Computed values

We ran LAK on r²SCAN geometries on a Zn atom (bonded to 5 O; 2.40 Å from the defect) at interstitial H (charge -1; as a hydroxyl; nearest metals Zn at 2.4 Å, In at 2.6 Å, In at 2.6 Å, Zn at 2.8 Å and In at 3.2 Å) in amorphous InGaZnO4 (remark: such values missed their lab check; a learned potential made the glass; it may ionize in a larger cell; metals trap two of the electrons, and in HSE06 such forms are almost never as stable as charge +1; includes a lasting rearrangement of the glass) and found that its quadrupole coupling C_Q of ⁶⁷Zn is -14.6 MHz.